Calculations on rhodochrosite (MnCO3) (R-3c) with GGA-PBE yield a bulk modulus of 94 GPa. In experiments on MnCO3 (R-3c), the bulk modulus is 107 GPa. Calculations on chalcopyrite CuInSe2 (I-42d, no. 122) with rVV10 yield a bulk modulus of 54 GPa. In the lab, it shows a bulk modulus of 62 GPa (chalcopyrite).